ZnS (No. 156), -1.5% biaxial (10$\bar{1}$0) strain at constant perpendicular cell length
functional: r2SCAN meta-GGA
minimum optical phonon frequency ω$_{min}$ at the Γ point (imaginary modes negative): 32.96 1/cm

SrLu$_{2}$O$_{4}$ (No. 227)
functional: r2SCAN meta-GGA
minimum optical phonon frequency ω$_{min}$ at the Γ point (imaginary modes negative): 80.76 1/cm
mean clamped-ion dielectric constant: 3.603
directionally averaged long-wavelength refractive index: 1.898
birefringence Δn (n$_{e}$ − n$_{o}$): 0.000

ordered Cd$_{0.25}$Zn$_{0.75}$Se$_{0.25}$Te$_{0.25}$S$_{0.5}$ (No. 25)
functional: r2SCAN meta-GGA
minimum optical phonon frequency ω$_{min}$ at the Γ point (imaginary modes negative): 47.96 1/cm

LaScZn$_{4}$ (No. 191)
functional: SOGGA11
minimum optical phonon frequency ω$_{min}$ at the Γ point (imaginary modes negative): 108.5 1/cm

Mg$_{3}$Pb$_{4}$S$_{7}$ (No. 166), uniaxially strained by +1.5% along [0001]
functional: r2SCAN meta-GGA
minimum optical phonon frequency ω$_{min}$ at the Γ point (imaginary modes negative): 29.87 1/cm

ZrMn$_{2}$O$_{6}$ (No. 162), with the lattice vectors of TiMn$_{2}$O$_{6}$
functional: DFT (PBEsol)
minimum optical phonon frequency ω$_{min}$ at the Γ point (imaginary modes negative): 157.3 1/cm

Ga$_{5}$AlP$_{2}$As$_{4}$ (No. 146), +3.6% strain along [1$\bar{1}$00], no Poisson relaxation
functional: SevenNet-0 (machine-learned potential)
minimum optical phonon frequency ω$_{min}$ at the Γ point (imaginary modes negative): 75.36 1/cm

Li$_{2}$SiS$_{3}$ (No. 36), P = 2 GPa
functional: r2SCAN meta-GGA
minimum optical phonon frequency ω$_{min}$ at the Γ point (imaginary modes negative): 91.54 1/cm
mean clamped-ion dielectric constant: 4.156
directionally averaged long-wavelength refractive index: 2.038

CsCl-type MnPd, +2.4% isotropic strain within the (001) plane
functional: DFT (PBEsol)
remark: not the ground state
minimum optical phonon frequency ω$_{min}$ at the Γ point (imaginary modes negative): 195.5 1/cm

La3RuZn2 (P4/mmm), -1.6% biaxial strain in the (001) plane
functional: HISS
minimum optical phonon frequency ω$_{min}$ at the Γ point (imaginary modes negative): 56.34 1/cm

NiPdAg$_{2}$O$_{4}$ (No. 10), -1% isotropic strain within the (001) plane
functional: PET-MAD-S 1.6 (machine-learned potential)
minimum optical phonon frequency ω$_{min}$ at the Γ point (imaginary modes negative): 44.64 1/cm

LuScGe2O7 (C2)
functional: MACE-MPA-0+D3(BJ) (machine-learned potential)
minimum optical phonon frequency ω$_{min}$ at the Γ point (imaginary modes negative): 62.92 1/cm

SnZn$_{4}$Se$_{2}$Te$_{3}$ (No. 160)
functional: DFT (PBEsol)
minimum optical phonon frequency ω$_{min}$ at the Γ point (imaginary modes negative): 12.68 1/cm

SrCuO$_{6}$I (No. 149), uniaxially strained by -0.75% along [1$\bar{1}$00]
functional: DFT (PBEsol)
minimum optical phonon frequency ω$_{min}$ at the Γ point (imaginary modes negative): 119.8 1/cm

In$_{3}$S$_{2}$ (No. 166), with the lattice vectors of Sc$_{3}$S$_{2}$
functional: DFT (PBEsol)
minimum optical phonon frequency ω$_{min}$ at the Γ point (imaginary modes negative): 95.63 1/cm

Pt (No. 166)
functional: DFT-LDA
minimum optical phonon frequency ω$_{min}$ at the Γ point (imaginary modes negative): 19.19 1/cm